Computed values

orthorhombic Co2TaB4 (Immm, orthorhombic) / SevenNet-0 (machine-learned potential) / volume per atom: 8.6 A^3/atom